{"compound": "YPtAg2", "space_group": "I4/mmm", "system": "(100) surface, 8.0 Å film", "method": "PBEsol", "DOS within ~0.2 eV of EF [states/eV per atom]": 0.546}
{"compound": "MgBaO₂(010)", "space_group": "Pnma", "system": "8.7 Å film", "method": "r2SCAN", "electron affinity χ [eV]": 1.2}
{"compound": "GeSiC(100)", "space_group": "I4̄m2", "system": "5.0 Å film", "method": "r2SCAN", "remark": "doubtful", "DOS within ~0.2 eV of EF [states/eV per atom]": 0.350}
{"compound": "WSrO₃", "space_group": "Imma", "method": "r2SCAN", "remark": "doubtful", "DOS within ~0.4 eV of EF [states/eV per atom]": 0.335}
{"compound": "Au₇InGe₂", "space_group": "I4/mmm", "method": "optPBE-vdW", "DOS within ~0.2 eV of EF [states/eV per atom]": 0.349}
{"compound": "Ti₄MgN₅(001)", "space_group": "Immm", "system": "14.9 Å film", "method": "BEEF-vdW", "DOS within ~0.2 eV of EF [states/eV per atom]": 0.438}
{"compound": "Zr3Pd3GeSi2", "space_group": "Imm2", "method": "PBEsol", "formation energy per atom [eV per atom]": -0.8}
{"compound": "Zr6ZnBi2", "space_group": "P-62m", "method": "OFR2", "remark": "doubtful: it includes the strain energy of another functional's geometry", "formation energy per atom [eV per atom]": -0.4}
{"compound": "Pt3TeSSe4", "space_group": "P3m1", "system": "neutral Te-on-Se antisite (site 4 of 4), 36-atom cell, from the pure elements", "method": "rev-vdW-DF2", "remark": "doubtful: it includes the strain energy of another functional's geometry", "formation energy E_f [eV]": 0.2}
{"compound": "orthorhombic barium metasilicate", "system": "sulfur on the oxygen site (S_O) (site 2 of 3), 1 in 24", "method": "PBEsol", "calculated largest spacing between adjacent energy levels near the Fermi level [eV]": 4.305, "calculated ε(lowest unoccupied) − ε(highest occupied) [eV]": 4.305}
{"compound": "Zn₃NbTi₂(110)", "space_group": "P4/mmm", "system": "6.0 Å film", "method": "r²SCAN+D3(BJ)", "WF [eV]": 4.0}
{"compound": "Al₅NAs₄(010)", "space_group": "Cm", "system": "3.8 Å film", "method": "r²SCAN+D4", "calculated band-gap energy [eV]": 2.4}
{"compound": "lanthanum monoantimonide (LaSb)", "space_group": "P4/mmm", "method": "r²SCAN+rVV10", "remark": "doubtful: it includes the strain energy of another functional's geometry", "formation energy per atom [eV per atom]": -1.2, "measured": "LaSb (NaCl type, Fm-3m): formation enthalpy = -70.8 kcal/mol"}
{"compound": "CuNiTe", "space_group": "F4̄3m", "method": "HSE06", "calculated band-gap energy [eV]": 0.0}
{"compound": "BiAgCa(101̄0)", "space_group": "P6₃mc", "system": "8.3 Å film", "method": "r2SCAN", "mean nearest-neighbour distance [angstrom]": 2.915, "distance between the top and bottom atomic planes of the slab [angstrom]": 7.042, "separation of the closest pair of atoms [angstrom]": 2.772}
{"compound": "tavorite FeLiSO₄F", "space_group": "P1̄", "system": "niobium on the sulfur site (Nb_S), 1 in 4", "method": "r2SCAN", "lattice parameter a [angstrom]": 5.251, "lattice parameter b [angstrom]": 5.512, "cell parameter along the c axis [angstrom]": 7.401, "avg. dopant–NN distance (4 neighbors) [angstrom]": 1.843, "ΔV_atom/V_atom [%]": 3.620}
{"compound": "Ni₃Ge", "space_group": "I4/mmm", "method": "PET-OMat-S (machine-learned potential)", "formation energy per atom [eV per atom]": -0.2, "measured": "Ni3Ge (Pm-3m): formation enthalpy = -0.303 eV/atom"}
{"compound": "Sc₂N", "space_group": "R3̄m", "method": "LDA", "DOS within ~0.4 eV of EF [states/eV per atom]": 0.835}
{"compound": "MnTlAsI₆", "space_group": "P312", "method": "HSE06", "largest on-site spin moment [μ_B]": 4.498}
{"compound": "Cu₂CaGeS₄(100)", "space_group": "I4̄2m", "system": "11.6 Å film", "method": "r2SCAN", "surface energy per unit area [J m⁻²]": 0.7}
{"compound": "PuRb₂Cl₆(101̄0)", "space_group": "P3̄m1", "system": "6.3 Å film", "method": "PBEsol", "ionization potential (IP) [eV]": 5.1}
{"compound": "Y2Au", "space_group": "Pnma", "method": "HISS", "DOS within ~0.4 eV of EF [states/eV per atom]": 0.607}
{"compound": "Mg₂KCsSb₂", "space_group": "P4mm", "method": "PBEsol", "harmonic mean of the directional hole effective masses [mₑ]": 0.472, "GH [GPa]": 11.98, "isotropic Young's modulus in the Voigt–Reuss–Hill (VRH) scheme [GPa]": 29.79, "elastic constant C11 [GPa]": 50.40, "elastic constant C12 [GPa]": 6.93, "elastic constant C13 [GPa]": 11.70}
{"compound": "LaN₂(110)", "space_group": "Fm3̄m", "system": "8.1 Å film", "method": "HSE06", "remark": "doubtful: it includes the strain energy of another functional's geometry", "surface energy per unit area [J m⁻²]": -3.2}